DFT results

Calculations on the reaction Si-N + HCl → Si-Cl + H-N of one molecule with one Si-N bond in amorphous Si$_{52}$N$_{56}$H$_{16}$ (a model of Si-rich SiN:H at 13 at.% H concentration) (at one 1.76 Å bond picked for a low product, with the attacked Si bonded to 1 H, 2 N and 1 Si, and the leaving N to 3 Si at angles of 119° and 125° to the bond, at the transition state) with r²SCAN+rVV10 (remark: the glass is a bond-switching model; the highest of 2 saddles; leaves out any barrier to the bond's final parting; a higher saddle may lie on the way) yield an imaginary wavenumber with the rest of the glass held still of 45 cm-1, a distance from the attacked Si to the leaving N of 1.93 Å, a distance from the attacked Si to the molecule's Cl of 2.49 Å, a distance from the molecule's Cl to the transferred H of 2.45 Å and a distance from the leaving N to the transferred H of 1.04 Å.